Simulation summary

* amorphous InGaZnO₄ with a low mass density of 5.24 g cm⁻³, O atom (bonded to 1 In, 1 Ga and 1 Zn; 2.98 Å from the defect) at an O vacancy holding one H (charge -1; as H on metal; the missing O was bonded to 1 In, 1 Ga and 1 Zn; nearest metals In at 1.5 Å, Ga at 1.7 Å, Zn at 1.9 Å, Zn at 3.4 Å and Zn at 3.4 Å): r²SCAN (remark: not checked against measurements; a learned potential made the glass; metals trap two of the electrons, and in HSE06 such forms are almost never as stable as charge +1; without the cell's charged background, about 0.2 eV higher per unit of positive charge; with the core hole its sign may differ) ΔEB(O 1s, initial state) with respect to the pristine-film O average 0.14 eV, change in the atom's initial-state O 1s binding energy on introducing the defect 0.22 eV
* amorphous Al2O3 with 7.2 OH per nm², reaction O-H* + AlMe3 → O-AlMe2* + CH4 (AlMe3 = trimethylaluminium) at a full inhibitor layer of acetic acid (bound by AcOH + OH* → C2H3O2* + H2O; 5.4 per nm²), less one molecule per cell,, 1.11 nm² cell: rev-vdW-DF2//r2SCAN+rVV10 (remark: not checked against measurements; an unconfirmed saddle; one patch of a glass that a learned potential made; the reference layer relaxed to a lower form; the slab has a lower form) ΔE‡ relative to the separated reactants -0.27 eV, transition-state energy relative to the adsorbed state 0.98 eV, ΔE‡ shift of the TS level by the inhibitor (inhibited − uninhibited, best site on each) 1.04 eV
* a 4-layer stack of WSe2 in AbA CaC BcB CbC stacking, sites lettered from the bottom, anions in capitals: rev-vdW-DF2 with spin-orbit coupling (remark: not checked against measurements) share of the CBM partial charge density in layer 1 from the bottom 8 %, share of the CBM partial charge density in layer 2 from the bottom 31 %, share of the CBM partial charge density in layer 3 from the bottom 49 %, share of the CBM partial charge density in layer 4 from the bottom 12 %
* amorphous Ga₂O₃, Ga atom (neighbours O at 1.85, 1.90, 1.93, 1.96 and 2.13 Å; nearest metal Ga at 2.78 Å; 4.44 Å from the defect) at an O vacancy (charge +1; the missing O was bonded to 2 Ga; nearest metals Ga at 1.8 Å, Ga at 1.9 Å, Ga at 2.6 Å, Ga at 3.6 Å and Ga at 3.6 Å): r²SCAN (remark: not checked against measurements; a learned potential made the glass; the structure isn't a minimum in HSE06; this method's Ga and In couplings were 30 to 70% too small in two measured radicals; the isotropic part lacks core polarization; this form is never the stable one in HSE06) ⁶⁹Ga isotropic hyperfine coupling constant 43.8 MHz, ⁶⁹Ga hyperfine tensor principal component with the smallest absolute value 42.6 MHz, gallium-69 principal hyperfine parameter A of intermediate magnitude 43.0 MHz, largest-magnitude principal value of the ⁶⁹Ga hyperfine tensor 45.9 MHz
* cubic Si (space group Fd3̄m, No. 227), K interstitial at the (111) coherent twin boundary, q = +1, with respect to the lowest-energy site in the bulk: PBEsol on rescaled r2SCAN geometries (VASP) (remark: not checked against measurements) site energy at 0.0 Å from the fault center with 6 Si neighbors -1.479 eV
* Nb on Mo's site beside an adatom of H in free-standing monolayer 2H-MoS2: rev-vdW-DF2 (remark: the same atoms are lower as another defect; a lower bound, as the guest's own compounds aren't counted; not checked against measurements) formation energy of the neutral defect in the Mo-rich limit, with Nb and H chemical potentials taken from bcc Nb and gaseous H₂ -0.09 eV, formation energy of the neutral defect in the S-rich limit, with Nb and H chemical potentials taken from bcc Nb and gaseous H₂ -2.77 eV
* the reaction Al(CH3CH(CH2)CH3)(Cp)* → Al(Cp)* + CH3CH(CH2)CH3* on Al/Ni-terminated NiAl(110): harmonic transition-state theory on optB88-vdW//rev-vdW-DF2 (remark: the same calculation in rev-vdW-DF2 missed its lab check on barriers) log₁₀ of the forward rate constant kf (s⁻¹) at 200 °C 8.0, log₁₀ of the forward rate constant kf (s⁻¹) at 300 °C 8.7, log₁₀ of the forward rate constant kf (s⁻¹) at 400 °C 9.3, log10 of the reverse reaction rate per site in s⁻¹ at unit coverages and 300 °C 9.1
* amorphous Ga-Zn oxide (Ga:Zn = 2:1), Ga atom (bonded to 4 O; 3.83 Å from the defect) at an O vacancy (charge +2; the missing O was bonded to 3 Ga; nearest metals Ga at 2.2 Å, Ga at 2.2 Å, Ga at 2.8 Å, Ga at 3.3 Å and Zn at 3.4 Å): LAK on r2SCAN geometries (remark: such values missed their lab check; a learned potential made the glass; includes a lasting rearrangement of the glass) quadrupole interaction constant C_Q of the ⁷¹Ga nucleus -10.3 MHz